Calculated properties

Formula & Symmetry & System & Functional & Remark & Mean density of states in a window of roughly ±0.4 eV centred on E_F [states/eV per atom] \\
\hline
BiNb₅ & Cmmm & - & HSE06 & - & 0.573 \\
Cu₂Au₂Ba₃As₄ & P3̄m1 & - & HSE06 & - & 0.360 \\
PbTi₁₀Si & C2/m & - & PBEsol & doubtful: it relaxed to a cell whose proportions differ from the given one's by over 8% & 1.324 \\
Al₆Ga₃ZrHf₂ & Fmmm & P = 6 GPa & HISS+SOC & - & 0.223 \\